Calculated properties

Within r2SCAN meta-GGA, LiF [Fm-3m] (in shear on (001) along [110], other stresses relaxed) is found to have a length of the most stretched Li–F bond at 17.5% shear strain of 2.084 angstrom, a length of the most stretched Li–F bond at 21% shear strain of 2.130 angstrom, a length of the most stretched Li–F bond at 23.3% shear strain of 2.172 angstrom, a length of the most stretched Li–F bond at 24.5% shear strain of 2.193 angstrom, a length of the most stretched Li–F bond at 26.2% shear strain of 2.228 angstrom and a length of the most stretched Li–F bond at 28% shear strain of 2.270 angstrom.

diffusive transport of tin along the Σ3[1-10](111) symmetric tilt GB in molybdenum (bcc) was studied in RPBE (remark: the same calculation in r2SCAN missed its lab check), where its energy difference between substitutional Sn and the most stable state of Sn there equals 0.00 eV, its energy of the Sn_Mo–v_Mo pair above the most favourable Sn configuration there equals 0.90 eV and its interstitial or interstitialcy Sn defect energy, with the most stable Sn state there as zero equals 1.04 eV.

ZrO2 + 3.12 at.% Ba + 3.12 at.% W (cation basis), orthorhombic Pbca, antipolar (stress-free, one quasi-random Zr30BaWO64 cell) was studied in r2SCAN+rVV10, where its Bader charge of Ba (average) equals 1.54 e, its Bader charge of Zr (average) equals 2.69 e, its Bader charge of W (average) equals 3.13 e and its Bader charge of O (average) equals -1.33 e.

Within r2SCAN meta-GGA, vacancy-mediated migration of La in Ni2Si [Pnma] (on Ni's site, paired with a vacancy of Ni, axes b < a < c) is found to have a Bader charge on La at the saddle point of 1.15 e, a magnetic moment of La at the transition state of 0 Bohr magnetons, a V_rel (saddle point) of 26.4 Å3, a shortest La–Ni separation in the transition-state geometry of 2.64 angstrom and a shortest La–Si separation in the transition-state geometry of 2.67 angstrom.

an SnS-type monolayer of PbGeSe2 (Ge and Se above, Pb and Se below) (in a form with no polar shift, on the polar form's lattice) was studied in r2SCAN meta-GGA (remark: not checked against measurements), where its energy difference ΔE relative to the polar phase equals 269.48 meV per 4-atom cell.

Within rev-vdW-DF2, the band of the O-H stretch of hydrogen-bonded OH bonded to Si (one mode per cell) at the reacting site after the step O-HfCl(OH)2* + H2O → O-Hf(OH)3* + HCl (earlier: HfCl4 binds at O-H and loses Cl as HCl, then H2O replaces the grafted group's Cl with OH, releasing HCl (twice)) on α-cristobalite SiO2(101) with 4.9 single silanols per nm² (1.6 nm² cell) (remark: the product may have lower forms) is found to have a mean length of the bonds involved in the stretch of 0.997 angstrom.

A top Mn atom (originally bonded to 5 Cl) carrying 2 PF3 on MnCl2(10-14) surface (1.58 nm² cell) was studied in r2SCAN+rVV10 (remark: a state may be metastable), where its q_Bader(Mn) equals 1.36 e, its sum of the Bader charges of the ligands equals 0.02 e, its outward shift of the Mn atom equals 0.59 angstrom, its d_min(Mn–surface) equals 2.49 angstrom and its no. of Mn-surface bonds left equals 4.

An O atom (bonded to 3 In and 1 Zn; 2.94 Å from the defect) at an O vacancy holding one H (charge -1; as H on metal; the missing O was bonded to 1 In and 3 Zn; nearest metals Zn at 1.7 Å, Zn at 1.9 Å, In at 2.0 Å, Zn at 2.1 Å and Zn at 3.3 Å) in amorphous oxide with a metal composition of In:Ga:Zn = 3:1:2 was studied in LAK on r2SCAN geometries (remark: such values missed their lab check; a learned potential made the glass; it may ionize in a larger cell; metals trap two of the electrons, and in HSE06 such forms are almost never as stable as charge +1), where its ¹⁷O C_Q equals 2.41 MHz.

Within HISS, an O-vacancy–Cl complex near the interface of HfO2 on SiO2 on Si(001) (0.1 Å into the amorphous SiO2 from interface 1, the upper (001) face of Si against SiO2) (remark: one site in one model; a metastable level in HSE06; the passivant doesn't stay bonded at the defect; its rebonding leaves an atom further out short of a bond; the same calculation in HSE06 missed its lab check) is found to have a thermodynamic transition level ε(+1/0) relative to the Si valence band maximum of 0.59 eV.

OH on the (111) face of iridium precovered by N,N′-dimethylacetamidinate at 2.5 per nm² (1.61 nm² cell, Me-amd: N,N'-dimethylacetamidinate) was studied in rev-vdW-DF2, where its Bader net charge Q_ads equals -0.48 e, its work-function difference between the surface with and without the adsorbate equals 0.04 eV and its largest harmonic frequency of the adsorbed species equals 3569 cm⁻¹.

The reaction O-H* + Zr(OMe)4 → O-Zr(OMe)3* + MeOH (first ligand exchange) on hydroxylated α-Al2O3(0001) (15.3 bridging OH nm⁻²) (1.37 nm² cell) was studied in rev-vdW-DF2//r2SCAN+rVV10 (remark: not checked against measurements), where its pre-reaction adsorption energy (negative = energetically favorable) equals -1.79 eV, its energy of the separated products relative to the separated reactants equals -1.32 eV, its ΔE from infinitely separated reactants to infinitely separated products for the best of the sites tested equals -1.40 eV, its energy of reaction with all products still adsorbed, relative to the isolated reactants equals -2.06 eV and its desorption energy of the gas-phase product equals 0.74 eV.

Within r2SCAN+rVV10, a polar Pca2_1 Hf0.5Zr0.5O2(001) slab between the (110) faces of two tungsten electrodes shorted together (8 cation planes thick, ordered alloy, bcc W strained to fit the film, abrupt single-domain model, polarization counted from cubic fluorite, polarized from bottom to top, with one added H atom in the top electrode, one per 79 Å², neutral cell) (remark: not checked against measurements) is found to have an added-H to nearest-W distance (relaxed) of 1.88 angstrom.

Within RPBE//r2SCAN+rVV10, the etch step (*N)2(*NH)Si(OH) + HCl(g) → (*N)2(*NH)SiCl + H2O(g) (HCl replacing OH) on β-Si3N4(0001) slab capped with 6.0 NH2/nm² and 6.0 NH/nm² (1.50 nm² cell) (remark: r2SCAN+rVV10 missed its lab check on barriers; a higher saddle may lie on the way; a proton is already shared or passed in the adsorbed state) is found to have an activation energy Ea with respect to the adsorbed reactant state of 2.32 eV.

The reaction Ga(C2H5)3(g) + H* → Ga(C2H5)2* + C2H6(g) (exchange with a surface group; the molecule's C atom bonds to the surface group's H atom, and the rest of the molecule stays on the surface) at a surface P atom on H-terminated In0.5Ga0.5P(001)-(2×2) (one H on each dimer, 1.28 nm² cell) was studied in RPBE//r2SCAN+rVV10 (remark: not checked against measurements; one random arrangement of the alloy), where its ΔE_ads before reaction (negative if bound) equals 0.22 eV, its overall reaction energy, from separated reactants to separated products equals -0.50 eV, its E(adsorbed products) − E(separated reactants), before desorption equals -0.33 eV and its desorption energy of the gaseous product equals -0.17 eV.

the gas-phase ligand exchange WH2Cp2 + SiH3N(CH3)2 → WH(N(CH3)2)Cp2 + SiH4 was studied in ωB97M-V//ωB97X-D3(BJ) (remark: not checked against measurements; part of the path wasn't followed, so the barrier may be higher), where its enthalpy of activation at 298 K (singlet pathway, from separated reactants) equals 237.8 kJ mol⁻¹.

Ag3Sn [Pmmn] (D0a structure, axes b < c < a, in shear on (010) along [001], other stresses relaxed) was studied in RPBE (remark: not checked against measurements), where its shear strain (engineering) at peak stress equals 10.5 %.